DFT results

bare Rh(111), band of the bend of CH bonded to two C and Rh (the 2nd highest in wavenumber of 6 such; one mode per cell) at the reacting site before the step C5H5* + H* → CpH (earlier: CpH dissociates at a bond to H), 1.0 nm² cell
functional: rev-vdW-DF2
remark: not checked against measurements
infrared intensity (per cell, field normal to the surface): 0.0 km/mol

magnesium oxide, point defect S$_{\mathrm{O}}$, charge +1, spin 1/2, about D2h symmetry, nucleus: O with 6 Mg at 2.08 to 2.11 Å, 5.93 Å from the atom with the most spin, mean of 2 alike
functional: r²SCAN on HSE06 geometries
remark: in a test radical the isotropic part was over 25% off the all-electron value
isotropic ¹⁷O hyperfine coupling a: -1.82 MHz
axial ¹⁷O hyperfine coupling b (A∥ = a + 2b): -2.41 MHz

otherwise clean Si(001)-2×1 under −3.0% in-plane strain, reaction SiH2Cl* → SiH2* + Cl* (decomposition of an adsorbed fragment; the group's Cl moves to a surface Si atom that is three or more bonds from its site, and its Si atom bonds to a surface Si atom that is two bonds from its site) at the two atoms of one dimer (Si-SiH2Cl and Si-Cl), 2.22 nm² surface cell
functional: transition-state theory on RPBE//r²SCAN+rVV10
remark: r2SCAN+rVV10 missed its lab check on barriers; a state with two lone dangling bonds may have a lower, spin-polarized form; the reference surface relaxed to a lower form
log10 of the rate constant of crossing the barrier in s⁻¹ (400 °C): 7.2
log10 of the rate constant of crossing the barrier in s⁻¹ (600 °C): 8.2
log10 of the rate constant of crossing the barrier in s⁻¹ (800 °C): 8.8
log10 of the rate constant of crossing the barrier in s⁻¹ (1000 °C): 9.3

a-In–Ga–Zn–O with cation ratio In:Ga:Zn = 2:3:1, In atom (neighbours O at 2.16, 2.19, 2.20, 2.21, 2.23 and 2.34 Å; nearest metal Zn at 2.99 Å), melt-quench model no. 3, without defects
functional: HSE06 ΔSCF on r²SCAN geometries
remark: not checked against measurements; a learned potential made the glass
core-level In 3d binding-energy shift (relative to its element's mean in the defect-free film): 0.30 eV

SiO$_2$ on pseudomorphic Si$_{0.5}$Ge$_{0.5}$(001) with the in-plane lattice constant of Si, Si dangling bond (backed by two Si and one Ge, a centre of the Pb family) with added OH near the interface, 0.9 Å from interface 1 on the Si$_{0.5}$Ge$_{0.5}$ side
functional: HSE06
remark: one site in one model; the site was built around H, so may be tight; a lower structure may be missing; includes a wider rearrangement of the stack; not checked against measurements
passivation reaction energy (negative if exothermic) exchanging atoms with O2 molecules and H2 molecules (Fermi level at mid-gap of Si0.5Ge0.5): -4.38 eV
passivation reaction energy (negative if exothermic) from H2O, releasing 1/2 H2 (Fermi level at mid-gap of Si0.5Ge0.5): -1.77 eV

(101)-oriented alpha-cristobalite SiO$_2$ with a silanol number of 4.9 OH/nm2 (all single silanols), reaction O-Zr(NMe2)3* + H2 → O-ZrH(NMe2)2* + HNMe2 (co-reactant's ligand exchange; following O-H* + Zr(NMe2)4 → O-Zr(NMe2)3* + HNMe2; the grafted Zr is bonded to one O and one OH of the surface), 1.63 nm² supercell
functional: HSE06-D3(BJ)//r²SCAN+rVV10
remark: the starting surface has a lower form
calculated gap of the thin slab with its surface states (before the step): 4.57 eV
highest occupied level of the slab (before the step, relative to vacuum): -5.61 eV
lowest unoccupied level of the slab (before the step, relative to vacuum): -1.03 eV
calculated gap of the thin slab with its surface states (at the transition state): 4.50 eV
calculated gap of the thin slab with its surface states (after the step, with any gaseous product gone): 4.76 eV
highest occupied level of the slab (after the step, with any gaseous product gone, relative to vacuum): -5.80 eV

calcium-doped ZnS, hexagonal BN-like polymorph with planarity enforced, 33.3% cation-site doping, fully relaxed, single Zn$_{32}$Ca$_{16}$S$_{48}$ SQS
functional: r²SCAN+rVV10
remark: not checked against measurements
lattice constant a: 4.216 Å
lattice constant c: 5.686 Å

Al2O3 (R-3c), cleavage through a sheet of interstitial H in the (01-12) plane, corundum-type structure, 4.1 H per nm² or 1 per primitive cell of the plane, neutral cell, cut between atomic planes 1.35 Å apart, with O outermost on both sides
functional: r2SCAN
remark: on a k-mesh that may miss the band edges
calculated band gap (at a rigid opening of 2.2 Å): 1.85 eV

indium gallium zinc oxide (R3m), point defect Ag$_{\mathrm{In}}$, ordered structure, neutral charge state, 2 unpaired electrons, defect concentration 1×10²⁰ cm⁻³
functional: HSE06 (partly with r²SCAN force constants) + T-matrix and Boltzmann transport
remark: the same calculation in r2SCAN missed its lab check; leaves out scattering by the defect's spin or reorientation; the change in the bonds probably reaches beyond the atoms calculated; the real, disordered material conducts heat much less well
mean phonon-defect scattering rate (0.5 THz): 0.0099 ns⁻¹
mean phonon-defect scattering rate (1 THz): 0.16 ns⁻¹
mean phonon-defect scattering rate (1.5 THz): 0.97 ns⁻¹
mean phonon-defect scattering rate (2 THz): 2.4 ns⁻¹
mean phonon-defect scattering rate (3 THz): 56 ns⁻¹
mean phonon-defect scattering rate (4 THz): 11 ns⁻¹

NbP (I41md), free-standing 1.09 nm thick (112) film, 10 atomic layers, unlike faces with the top one Nb-terminated, with 3.4 F atoms/nm² adsorbed in an ordered layer on the top face
functional: PBEsol + non-self-consistent spin-orbit coupling on rescaled r²SCAN geometries
remark: functionals differ widely on its moments
density of states at the Fermi level (per atom of the conductor): 0.477 states/(eV atom)

single B_ad on clean W$_2$N(001) (β-Mo$_2$N type, tetragonal)
functional: rev-vdW-DF2
remark: not checked against measurements; the adatom is metastable, as it's lower once it enters or rearranges the surface; the surface is metastable, as it has a lower form
adsorption energy from the free atom (negative if bound): -6.987 eV

pristine InP(110), reaction SiH4(g) → SiH3* + H* (dissociative adsorption; SiH3 goes to the P atom and H to the In atom) at two top atoms that face each other across a trough (bare In and bare P), 1.47 nm² supercell
functional: r²SCAN+rVV10
Si-P distance at the transition state (a bond that the reaction forms): 2.35 Å
H-In distance at the transition state (a bond that the reaction forms): 1.83 Å
Si-H distance at the transition state (a bond that the reaction breaks): 2.04 Å

the first transition state in the aqueous cleavage of the Si-Si bond of SiH(OH)2-SiH3 (a cluster model of silicon) by HF2⁻ with NH4⁺, 3 further explicit waters, etchant at 1 mol/L, its parts already together, associative path; at this point: Si-F forms
functional: B3LYP-D4/C-PCM
Si-Si distance (bond to the leaving group): 2.339 Å
magnitude of the imaginary frequency: 71 cm-1
Si-F distance (forming bond): 2.241 Å
angle between the forming bond and the bond to the leaving group: 78 degrees

3C-SiC (F-43m), B on C's site next to B on Si's site, 3C polytype, charge -1, spin 1/2, about C3v symmetry, nucleus: B with 3 Si at 1.93 Å and 1 B at 2.06 Å, part of the defect and with the most spin
functional: r²SCAN on HSE06 geometries
quadrupole coupling eQVzz/h of ¹¹B: 2.52 MHz
net spin on the atom (in its Voronoi cell): 0.373 electrons

pristine AlN(10$\bar{1}$0), C atom (in C6H16NSi; bonded to 3 H and C; C-C 1.54 Å; one of 3 alike) of reacted SiH3(NiPr2) (split into C6H16NSi (on Al and N) and H (on Al)), coverage 1.08 × 10¹⁴ cm⁻²
functional: r²SCAN ΔSCF on r²SCAN+rVV10 geometries
remark: its lab check passed, but had no case like this; other products may be lower
core-level C 1s binding energy (from the vacuum level of the adsorbate-free surface, calibrated to one measured line): 290.35 eV

wet-etch step in which HF in water breaks the Ge-O bond of the GeO$_2$ cluster model Ge(OH)$_3$-OGe(OH)$_3$, 1 M etchant, no further explicit water, associative path
functional: PBE0-D3(BJ)/SMD//B3LYP-D4
remark: this method missed its lab check
Gibbs energy barrier at 25 °C (largest rise from the reactants or any minimum reached first): 65.8 kJ/mol
log10 of the Eyring rate per bond in s⁻¹ (25 °C, 1 mol/L of etchant): 1.3

SnS-type monolayer of SiGeS$_2$ (Si and S above, Ge and S below), relaxed from a polar initial structure
functional: LDA
remark: not checked against measurements; the polarization's branch is taken from another method; another form is lower than the polar one
in-plane 2D polarization: 554 pC/m
effective charge of a metal atom over its polar displacement: 4.6 e

[La(C$_4$H$_5$O$_6$)(H$_2$O)$_7$]²⁺ dissolved in water, square antiprismatic, singlet, ligand bound by 1 carboxyl O, protonated at alcohol O ×2 and carboxyl O; ligand, in any protonation state: L-tartrate
functional: ωB97M-V/SMD//B3LYP-D4 with no outer waters
Wiberg bond order from La to the ligand's carboxyl O: 0.32
lowest Wiberg bond order from La to water: 0.25
highest Wiberg bond order from La to water: 0.27

gas-phase protolysis Rh(Me-amd)(CO)$_2$ + CH$_3$SH → Rh(CH$_3$S)(CO)$_2$ + HMe-amd, HMe-amd: N,N'-dimethylacetamidine, Me-amd: N,N'-dimethylacetamidinate
functional: ωB97M-V//ωB97X-D3(BJ)
remark: this method missed its lab check on transition metals' reaction enthalpies
reaction enthalpy at 298 K: 48.8 kJ/mol
Gibbs energy of reaction at 100 °C and 1 bar: 43.2 kJ/mol
Gibbs energy of reaction at 200 °C and 1 bar: 40.9 kJ/mol
Gibbs energy of reaction at 300 °C and 1 bar: 38.5 kJ/mol
Gibbs energy of reaction at 400 °C and 1 bar: 36.0 kJ/mol

Zn4SeS3 (P-43m), interstitial As, an ordered alloy
functional: r²SCAN with HSE06 band edges
remark: a lower state may be missing; a further charge may be stable
lowest stable charge: -1 e

interstitial H in amorphous In-Ga-Zn oxide (In:Ga:Zn = 5:1:6), 162-atom sample no. 6, Fermi level at the conduction band minimum, against ½H2
functional: HISS
remark: a learned potential made the glass; the activation energy is too high, to judge by measurements
lowest formation energy plus long-range migration barrier (charge +1): 0.31 eV

Si dangling bond (backed by three Si) with P in place of the Si near the interface of SiO2 on Si0.75Ge0.25(001) strained to Si, 0.8 Å from interface 2 on the Si$_{0.75}$Ge$_{0.25}$ side
functional: HSE06
remark: one site in one model; not checked against measurements
passivation reaction energy (negative if exothermic) exchanging atoms with black P and Si (Fermi level at mid-gap of Si0.75Ge0.25): -1.30 eV

wz-GaN:Be,Sn with 4.17% Be and 4.17% Sn as percentages of all cation sites, zero stress, single Ga$_{44}$Be$_2$Sn$_2$N$_{48}$ SQS, homogeneous polarization switching via the nonpolar h-BN-like phase
functional: r²SCAN+rVV10
volume per cation site (at the transition state): 22.32 Å³
c/a ratio (at the transition state): 1.445
calculated band gap (at the transition state): 1.73 eV

surface reaction Si$_2$H$_6$_ads → SiH$_3$SiH$_2$_ads + H_ads on Mo(321) with 7.2 × 10¹⁴ cm⁻² of preadsorbed Cl, surface cell area 1.11 nm²
functional: harmonic transition-state theory on rev-vdW-DF2
remark: this method missed its lab check on clean surfaces' barriers; the layer rearranges into a higher form than its reference, and a lower one may exist; an adsorbate has partly split; an adsorbed state may be short-lived
log10 of the backward rate constant in s⁻¹ (300 °C, per site at unit coverages): 0.2

zinc oxide, point defect C$_{\mathrm{O}}$, net magnetization 3 μB (q = +1), 2 μB (q = 0)
functional: HSE06
remark: one charge is never the lowest (negative U); such energies were too low in their lab check
vertical emission energy if radiative (electron capture at charge +1): 0.41 eV
vertical photoionization energy (electron release from charge 0): 1.99 eV
vertical emission energy if radiative (hole capture at charge 0): 0.55 eV
vertical photoionization energy (hole release from charge +1): 2.14 eV

Ni$_2$Al$_3$ (P$\bar{3}$m1), Mo diffusion via vacancies, on the Al sublattice, in a pair with one Al vacancy
functional: PBEsol on r²SCAN geometries
remark: not checked against measurements; a lower resting form in this method isn't counted; activation energies built on it missed their lab check
migration barrier (within the (001) plane): 0.92 eV
upper bound on the migration barrier (in all three dimensions): 1.23 eV
top of the highest hop in which the guest moves (above the lowest guest-vacancy pair): 1.01 eV

a free-standing (100) film of 8 cation layers cut from tetragonal (P42/nmc) Hf0.5Zr0.5O2, indexed on a 3.6 × 3.6 × 5.2 Å cell, Hf and Zr in alternate planes, with 3 HF taken up on each face per 37 Å² cell
functional: PBEsol on r²SCAN+rVV10 geometries
remark: not checked against measurements
energy of the crystal that it was cut from relative to the bulk monoclinic (P21/c) phase: 106.7 meV per cation

H-decorated V_N near the interface between HfO$_2$ and GaN(0001), 1.5 Å into the GaN from its (0001) gallium-face interface with HfO$_2$ (interface 1)
functional: HSE06
remark: one site in one model; a metastable level; includes a wider rearrangement of the stack; its depth differs with its charge; this method missed its lab check
transition level above valence band of GaN (+1/0): 2.39 eV
transition level above valence band of GaN (-1/-2): 3.18 eV

loss of one H atom from adsorbed CH$_2$CHCHC to the Al/Ru-terminated RuAl(110) surface, leaving CHCHCHC* and H*
functional: r²SCAN+rVV10//rev-vdW-DF2
remark: not checked against measurements; the slab's lower magnetic state isn't used
reaction energy (each species adsorbed separately): -0.48 eV

hydroxyl-covered anatase TiO$_2$(001) with a terminal OH density of 4.7 × 10¹⁴ cm⁻², surface O atom (bonded to H and Ti, and to Al of the adsorbate; donating an H bond to O; 0.1 Å below the adsorbate-free surface's top heavy atom) beside the adsorbed product of the step O-H* + AlMe3 → O-AlMe2* + CH4, coverage 0.78 × 10¹⁴ cm⁻²
functional: r²SCAN ΔSCF on r²SCAN+rVV10 geometries
remark: its lab check passed, but had no case like this; the real surface's full reconstruction is left out; the product may have lower forms
core-level O 1s binding energy (from the vacuum level of the adsorbate-free surface, calibrated to one measured line): 537.07 eV
core-level O 1s binding-energy shift (relative to the substrate's own line): 1.42 eV
initial-state part of the O 1s shift (relative to the substrate's own line): 0.20 eV
final-state (screening) part of the O 1s shift (relative to the substrate's own line): 1.22 eV

amorphous In-Zn oxide (In:Zn = 1:2), O atom (bonded to 1 In and 3 Zn; 2.76 Å from the defect) at an O vacancy holding two H (charge 0; as two H on metals; the missing O was bonded to 2 In and 2 Zn; nearest metals Zn at 1.9 Å, In at 2.4 Å, Zn at 2.6 Å, In at 2.8 Å and Zn at 3.0 Å)
functional: r2SCAN
remark: such values missed their lab check; a learned potential made the glass
quadrupole coupling C_Q of ¹⁷O: -2.06 MHz
field-gradient asymmetry η: 0.80

reaction AlH(acac)* → AlH* + acac* on Al/Cu-terminated η2-CuAl(001) (axes b < c < a), acac: acetylacetonate
functional: rev-vdW-DF2
remark: this method puts whole depositions too far uphill
reaction energy (each species adsorbed separately): 0.89 eV